Within r2SCAN meta-GGA, niobium-doped P6₃mc ZnO with 2.08% substitution on the zinc sublattice (8.8×10²⁰ dopant atoms/cm³) (periodic array of neutral dopants, at the undoped r2SCAN lattice, site symmetry m, no spin-orbit coupling) (remark: not checked against measurements; another form is close in energy, and other methods may prefer it) is found to have an electron Fermi energy (EF − Ec) with the donors replaced by host atoms and their electrons compensated by jellium of 1.481 eV.
Within TASK on r²SCAN geometries, β-Ga2O3 (space group C2/m) doped with 3.2×10²¹ cm⁻³ Zr (8.33% substitution on the Ga sublattice) (periodic supercell, dopant charge state q = 0, site next to 6 O, undoped r2SCAN cell parameters, SOC not included) (remark: not checked against measurements; the band is ill-defined, so it's taken as rigid; the Fermi level is uncertain; dopant states pin the Fermi level, so the carrier count is an estimate) is found to have an EF − E_CBM of 1.636 eV.
Si3Ge (P-4m2) with P on 12.5% of the Ge sites (1.5×10²¹ cm⁻³) (ordered alloy, periodic array of neutral dopants, at the undoped r2SCAN lattice, no spin-orbit coupling) was studied in HSE06 on r²SCAN geometries (remark: not checked against measurements), where its EF − EC (rigid-band approximation, undoped host at the same electron concentration) equals 0.540 eV and its density of states at the Fermi energy for a rigid-band model of the pristine host with equal electron density equals 6.8e+21 per eV per cm³.
tantalum-doped P6₃mc ZnO with 2.08% substitution on the zinc sublattice (8.8×10²⁰ dopant atoms/cm³) (without spin-orbit coupling, r2SCAN cell size and shape kept as before doping, periodically spaced neutral dopants, local point group 3m) was studied in TASK on r²SCAN geometries (remark: not checked against measurements), where its electron Fermi energy (EF − Ec) with the donors replaced by host atoms and their electrons compensated by jellium equals 0.987 eV.
Within LAK on r²SCAN geometries, heavily doped Ge (Fd-3m) with Te substituting for 1.85% of the host atoms (8.1×10²⁰ cm⁻³) (periodically doped with neutral impurities, r2SCAN cell parameters from before doping, excluding SOC, CB edge read at the L point) (remark: not checked against measurements; the sampled k-points may miss some valleys) is found to have an electron Fermi energy (EF − Ec) with the donors replaced by host atoms and their electrons compensated by jellium of 0.514 eV.
heavily phosphorus-doped 4H-SiC (P6_3mc) with 0.781% silicon-site substitution (3.8×10²⁰ cm⁻³) (dopants: neutral and periodic, site: quasi-cubic, neighbors: 4 C, lattice: undoped r2SCAN, site symmetry: 3m, SOC: off) was studied in r2SCAN meta-GGA (remark: not checked against measurements; another form is close in energy, and other methods may prefer it), where its electron Fermi energy (EF − Ec) with the donors replaced by host atoms and their electrons compensated by jellium equals 0.212 eV.
Within r2SCAN meta-GGA, bulk SiGe (F-43m) in which 3.12% of the silicon sites are occupied by bismuth (impurity density 7.3×10²⁰ cm⁻³) (ordered alloy, periodic dopants in charge state q = 0, undoped lattice parameters from r2SCAN, w/o SOC) (remark: not checked against measurements) is found to have an EF − EC (rigid-band approximation, undoped host at the same electron concentration) of 0.234 eV and a density of states at the Fermi energy for a rigid-band model of the pristine host with equal electron density of 4.9e+21 per eV per cm³.
Within r2SCAN meta-GGA, InGaZnO4 (R3m) with Ge on 6.25% of the In sites (7.7×10²⁰ cm⁻³) (crystal with Ga and Zn in separate layers, periodic array of neutral dopants, at the undoped r2SCAN lattice, no spin-orbit coupling) (remark: not checked against measurements) is found to have an EF − EC (rigid-band approximation, undoped host at the same electron concentration) of 1.000 eV and a density of states at the Fermi energy for a rigid-band model of the pristine host with equal electron density of 1.5e+21 per eV per cm³.
heavily doped InGaZnO4 (R3m) in which 3.1×10²¹ germanium atoms per cm³ replace 25% of the indium atoms (non-SOC calculation, crystal with distinct Ga and Zn layers, ordered array of charge-neutral dopants, undoped lattice constants from r2SCAN) was studied in HSE06 on r²SCAN geometries (remark: not checked against measurements), where its electron Fermi energy (EF − Ec) with the donors replaced by host atoms and their electrons compensated by jellium equals 2.116 eV.
heavily doped InGaZnO4 (R3m) in which 3.1×10²¹ fluorine atoms per cm³ replace 6.25% of the oxygen atoms (crystal with Ga and Zn in separate layers, periodic array of neutral dopants, site beside 1 Ga and 3 Zn, at the undoped r2SCAN lattice, site symmetry 3m, no spin-orbit coupling) was studied in TASK on r²SCAN geometries (remark: not checked against measurements; another form is close in energy, and other methods may prefer it), where its EF − EC (rigid-band approximation, undoped host at the same electron concentration) equals 1.899 eV and its density of states at the Fermi energy for a rigid-band model of the pristine host with equal electron density equals 3.3e+21 per eV per cm³.
Within HSE06 on r²SCAN geometries, SnO2 (tetragonal, P42/mnm) with 6.25% Ta occupancy of the Sn site (1.7×10²¹ cm⁻³) (regularly spaced neutral dopants, constrained to the pristine r2SCAN cell, no SO coupling) (remark: not checked against measurements; the Fermi level is uncertain) is found to have an EF − E_CBM of 1.532 eV.
heavily Cl-doped In2O3 (Ia-3) with 2.08% substitution on the O sublattice (9.5×10²⁰ cm⁻³) (regularly spaced neutral dopants, constrained to the pristine r2SCAN cell, no SO coupling) was studied in HSE06 on r²SCAN geometries (remark: not checked against measurements), where its EF − EC (rigid-band approximation, undoped host at the same electron concentration) equals 1.201 eV and its density of states at the Fermi energy for a rigid-band model of the pristine host with equal electron density equals 1.5e+21 per eV per cm³.
heavily phosphorus-doped 4H-SiC (P6_3mc) with 0.781% carbon-site substitution (3.8×10²⁰ cm⁻³) (dopants: neutral and periodic, site: quasi-cubic, neighbors: 4 Si, lattice: undoped r2SCAN, site symmetry: 3m, SOC: off) was studied in r2SCAN meta-GGA (remark: not checked against measurements; another form is close in energy, and other methods may prefer it), where its electron Fermi energy (EF − Ec) with the donors replaced by host atoms and their electrons compensated by jellium equals 0.212 eV.
Within HSE06 on r²SCAN geometries, heavily tin-doped InP (F-43m, 1.2×10²¹ dopant atoms/cm³ on 6.25% of the indium sites) (neutral dopants in a periodic supercell, lattice constants fixed at the undoped r2SCAN+rVV10 values, without SOC) (remark: not checked against measurements; the sampled k-points may miss some valleys) is found to have an electron Fermi energy (EF − Ec) with the donors replaced by host atoms and their electrons compensated by jellium of 1.104 eV.
Within LAK on r²SCAN geometries, heavily doped Ge (Fd-3m) with Te substituting for 1.56% of the host atoms (6.8×10²⁰ cm⁻³) (periodically doped with neutral impurities, r2SCAN cell parameters from before doping, excluding SOC, CB edge read at the L point) (remark: not checked against measurements) is found to have an EF − EC (rigid-band approximation, undoped host at the same electron concentration) of 0.487 eV and a density of states at the Fermi energy for a rigid-band model of the pristine host with equal electron density of 7.5e+21 per eV per cm³.
Within TASK on r²SCAN geometries, bulk SiGe (F-43m) in which 1.56% of the silicon sites are occupied by bismuth (impurity density 3.7×10²⁰ cm⁻³) (ordered alloy, periodic dopants in charge state q = 0, undoped lattice parameters from r2SCAN, w/o SOC) (remark: not checked against measurements) is found to have an EF − EC (rigid-band approximation, undoped host at the same electron concentration) of 0.148 eV and a density of states at the Fermi energy for a rigid-band model of the pristine host with equal electron density of 3.6e+21 per eV per cm³.
Sb-doped 3C-SiC (F-43m) with 3.7% of the C sites substituted (1.8×10²¹ cm⁻³) (regularly spaced neutral dopants, constrained to the pristine r2SCAN cell, no SO coupling) was studied in HSE06 on r²SCAN geometries (remark: not checked against measurements), where its EF − EC (rigid-band approximation, undoped host at the same electron concentration) equals 0.728 eV and its density of states at the Fermi energy for a rigid-band model of the pristine host with equal electron density equals 4.2e+21 per eV per cm³.
Within r2SCAN meta-GGA, bulk GaAs (F-43m) in which 1.56% of the arsenic sites are occupied by sulfur (impurity density 3.4×10²⁰ cm⁻³) (regularly spaced neutral dopants, constrained to the pristine r2SCAN cell, no SO coupling) (remark: not checked against measurements; the sampled k-points may miss some valleys) is found to have an electron Fermi energy (EF − Ec) with the donors replaced by host atoms and their electrons compensated by jellium of 0.623 eV.
Within HSE06 on r²SCAN geometries, SnO2 (P42/mnm) with F on 2.08% of the O sites (1.1×10²¹ cm⁻³) (periodic array of neutral dopants, at the undoped r2SCAN lattice, no spin-orbit coupling) (remark: not checked against measurements) is found to have an electron Fermi energy (EF − Ec) with the donors replaced by host atoms and their electrons compensated by jellium of 1.356 eV.
bulk GaAs (F-43m) in which 3.12% of the arsenic sites are occupied by tellurium (impurity density 6.9×10²⁰ cm⁻³) (regularly spaced neutral dopants, constrained to the pristine r2SCAN cell, no SO coupling) was studied in r2SCAN meta-GGA (remark: not checked against measurements; the sampled k-points may miss some valleys), where its EF − E_CBM equals 0.725 eV.
Within r2SCAN meta-GGA, β-Ga2O3 (C2/m) with Cl on 1.67% of the O sites (9.5×10²⁰ cm⁻³) (periodic array of neutral dopants, site beside 3 Ga (1 of them tetrahedral), at the undoped r2SCAN lattice, no spin-orbit coupling) (remark: not checked against measurements) is found to have an EF − E_CBM of 1.036 eV.
bulk ZnO (P63mc) in which silicon occupies 6.25% of the zinc positions (impurity density 2.6×10²¹ cm⁻³) (regularly spaced neutral dopants, constrained to the pristine r2SCAN cell, no SO coupling) was studied in TASK on r²SCAN geometries (remark: not checked against measurements), where its EF − EC (rigid-band approximation, undoped host at the same electron concentration) equals 2.375 eV and its density of states at the Fermi energy for a rigid-band model of the pristine host with equal electron density equals 4.8e+21 per eV per cm³.
heavily doped Si (Fd-3m) with Te substituting for 1.85% of the host atoms (9.2×10²⁰ cm⁻³) (regularly spaced neutral dopants, constrained to the pristine r2SCAN cell, no SO coupling) was studied in r2SCAN meta-GGA (remark: not checked against measurements), where its EF − EC (rigid-band approximation, undoped host at the same electron concentration) equals 0.384 eV and its density of states at the Fermi energy for a rigid-band model of the pristine host with equal electron density equals 8.4e+21 per eV per cm³.
Within HSE06 on r²SCAN geometries, 3C-SiC (F-43m) with Te on 6.25% of the C sites (3.0×10²¹ cm⁻³) (periodic array of neutral dopants, at the undoped r2SCAN lattice, no spin-orbit coupling) (remark: not checked against measurements) is found to have an electron Fermi energy (EF − Ec) with the donors replaced by host atoms and their electrons compensated by jellium of 1.521 eV.